Calculated properties

Within GLLB-SC, Mg2ZnO3 in I4/mmm (+1.6% biaxial strain in the (001) plane, other dimensions held) is found to have a hole mass (harmonic mean over directions) of 1.033 m_e.
GaRbO₂ in Fd3̄m was studied in PBEsol (remark: doubtful), where its hole mass (harmonic mean over directions) equals 2.667 m_e.
CaBaOSe in P4/mmm (external pressure of 1.5 GPa) was studied in LDA (remark: doubtful), where its hole mass (harmonic mean over directions) equals 1.051 m_e.
TiWO5 in Pmc21 was studied in LAK (remark: doubtful), where its hole mass (harmonic mean over directions) equals 3.930 m_e.
Within r2SCAN+D3(BJ), AlGa₂N₃ in P3m1 (uniaxial strain ∥ [112̄0]: +3%, transverse dimensions constant) is found to have a hole mass (harmonic mean over directions) of 0.489 m_e, an energy relative to the unstrained cell of 11.69 meV/atom and a uniaxial stress, positive in tension of 11.38 GPa.
AlYBN₃ in P3m1 was studied in rev-vdW-DF2, where its hole mass (harmonic mean over directions) equals 2.293 m_e.
Within PBEsol+D3(BJ), ordered Ge₁.₅Si₁.₅N₄ in C2 (remark: doubtful) is found to have a hole mass (harmonic mean over directions) of 1.374 m_e.
Ga₃P₂As in Cc (biaxially strained by -1% in the (001) plane) was studied in LDA, where its hole mass (harmonic mean over directions) equals 0.161 m_e.
Within PBEsol, Bi₂Cd₂S₄IBr in Cm (+3.6% biaxial strain parallel to (001), zero out-of-plane strain) is found to have a hole mass (harmonic mean over directions) of 0.912 m_e, an energy relative to the unstrained cell of 16.74 meV/atom and a mean in-plane stress, positive in tension of 2.760 GPa.
Within PBE, HfGeSi₂O₈ in P2 (lattice parameters set to HfSnSi₂O₈ values) is found to have a hole mass (harmonic mean over directions) of 2.817 m_e.
Ga₂ScPO₇ in Cm (uniaxial strain ∥ [010]: +1.5%, transverse dimensions constant) was studied in LDA (remark: doubtful), where its hole mass (harmonic mean over directions) equals 4.342 m_e.
In₂Cu₃ScO₆ in C2/m (+1.5% uniaxial deformation along [010]) was studied in r2SCAN (remark: doubtful), where its hole mass (harmonic mean over directions) equals 3.236 m_e.